Simulation summary

| crystal | functional | remark | hole barrier [eV] |
|---|---|---|---|
| a-Mg₀.₆Al₀.₄O₁.₂ on top of 4H-SiC | r²SCAN with hybrid band edges | a learned potential made the glass | 2.84 |
| HfRu/a-HfO₂ stack | r²SCAN with HSE06 band edges | a learned potential made the glass; doubtful | 4.14 |
| Sc/a-ZrO₂ stack | r²SCAN with HSE06 band edges | a learned potential made the glass; doubtful | 4.27 |
| Al₃Pt/a-SiO₂ stack | r²SCAN with HSE06 band edges | a learned potential made the glass; doubtful | 5.13 |
| CaTc/a-HfO₂ stack | r²SCAN with HSE06 band edges | a learned potential made the glass; doubtful | 4.63 |
| a-Zn₀.₈B₀.₂O₁.₁ on top of GaN | r²SCAN with hybrid band edges | a learned potential made the glass | 0.754 |
| amorphous Al0.8Si0.2O1.37N0.15 on GaN | r²SCAN with hybrid band edges | a learned potential made the glass | 0.919 |
| PtSi₃/a-HfSiO₄ stack | r²SCAN with HSE06 band edges | a learned potential made the glass; doubtful | 4.53 |
| ZrSi/a-HfO₂ stack | r²SCAN with HSE06 band edges | a learned potential made the glass; doubtful | 4.19 |
| IrW/a-ZrO₂ stack | r²SCAN with HSE06 band edges | a learned potential made the glass; doubtful | 3.57 |
| amorphous Nb2O5 on 4H-SiC | r²SCAN with hybrid band edges | a learned potential made the glass | 2.31 |
| CoRu/a-HfO₂ stack | r²SCAN with HSE06 band edges | a learned potential made the glass; doubtful | 3.47 |